First-principles data

compound, system, functional, remark, Ti 2p3/2 core-level binding energy relative to EF (calibrated against one experimental peak) [eV]
bare (100) face of TiN, "surface Ti atom (bonded to 5 N, and to Cl of the adsorbate; 0.1 Å below the adsorbate-free surface's top heavy atom) beside intact adsorbed SiMe3Cl, at a coverage of 0.86/nm²", RPBE ΔSCF on r2SCAN+rVV10 geometries, "its lab check passed, but had no case like this; its calibration, in a metal, may not carry over; at best metastable, as a reacted form is lower", 454.82
bare C54-TiSi2(001), "surface Ti atom (bonded to 8 Si, and to Cl of the adsorbate; 0.1 Å above the adsorbate-free surface's top heavy atom) beside reacted ClF3 (split into Cl (on Ti) and 3 × F (on Ti)), coverage 0.64 per nm²", RPBE ΔSCF on r2SCAN+rVV10 geometries, "its lab check passed, but had no case like this; the thin slab distorts; the surface is metastable, as it has a lower form; its calibration, in a metal, may not carry over; other products may be lower", 454.28